First-principles data

Formula; Symmetry; Theory; Result
TiNbP2; R3m; MACE-MPA-0 (machine-learned potential); "Hill shear modulus 94.87 GPa; VRH-averaged elastic modulus E 232.2 GPa; elastic stiffness coefficient c11 228.4 GPa; elastic stiffness coefficient c12 56.29 GPa; elastic stiffness coefficient c13 110.3 GPa; elastic stiffness coefficient c33 279.2 GPa"
IrNiSn4; P4/mmm; SevenNet-0 (machine-learned potential); "Hill shear modulus 16.74 GPa; VRH-averaged elastic modulus E 47.35 GPa; elastic stiffness coefficient c11 118.4 GPa; elastic stiffness coefficient c12 79.75 GPa; elastic stiffness coefficient c13 78.57 GPa; elastic stiffness coefficient c33 118.7 GPa"
TaNbCSn; P-3m1; PET-MAD-S 1.6 (machine-learned potential); "Hill shear modulus 60.08 GPa; VRH-averaged elastic modulus E 156.7 GPa; elastic stiffness coefficient c11 190.7 GPa; elastic stiffness coefficient c12 72.74 GPa; elastic stiffness coefficient c13 119.1 GPa; elastic stiffness coefficient c33 220.3 GPa"
wurtzite MgSe; P63mc; PET-OMAD-S (machine-learned potential); "Hill shear modulus 11.25 GPa; VRH-averaged elastic modulus E 31.34 GPa; energy relative to zinc blende -5.69 meV/atom; Poisson's ratio (Voigt–Reuss–Hill average) 0.393; longitudinal sound velocity vl (polycrystalline) 4.409 km s⁻¹; transverse elastic wave velocity in the polycrystal 1.852 km s⁻¹"
Cs3RbO4; C2; MACE-MPA-0 (machine-learned potential); "Hill shear modulus 7.42 GPa; VRH-averaged elastic modulus E 19.98 GPa; largest normal-mode wavenumber at the simulation cell's Brillouin-zone center 737.8 cm-1; enthalpy of mixing ΔH_mix from the Cmce end members CsO and RbO 7.795 meV/atom; Poisson's ratio (Voigt–Reuss–Hill average) 0.345; longitudinal sound velocity vl (polycrystalline) 2.751 km s⁻¹"
SrPt3P; P4mm; PET-MAD-S 1.6 (machine-learned potential); "Hill shear modulus 54.62 GPa; VRH-averaged elastic modulus E 144.4 GPa; elastic stiffness coefficient c11 190.5 GPa; elastic stiffness coefficient c12 84.26 GPa; elastic stiffness coefficient c13 111.4 GPa; elastic stiffness coefficient c33 234.7 GPa"
Mg4Te3S; P-43m; vdW-DF2; "Hill shear modulus 16.90 GPa; VRH-averaged elastic modulus E 44.01 GPa; largest normal-mode wavenumber at the simulation cell's Brillouin-zone center 288.2 cm-1; enthalpy of mixing ΔH_mix from the F-43m end members MgTe and MgS 38.29 meV/atom; Poisson's ratio (Voigt–Reuss–Hill average) 0.302; longitudinal sound velocity vl (polycrystalline) 4.299 km s⁻¹"
CdMg2S2O; Cm; MACE-MPA-0 (machine-learned potential); "Hill shear modulus 19.73 GPa; VRH-averaged elastic modulus E 53.28 GPa; largest normal-mode wavenumber at the simulation cell's Brillouin-zone center 434.0 cm-1; enthalpy of mixing ΔH_mix from the P3m1 end members CdMg2O3 and CdMg2S3 70.06 meV/atom; Poisson's ratio (Voigt–Reuss–Hill average) 0.350; longitudinal sound velocity vl (polycrystalline) 5.063 km s⁻¹"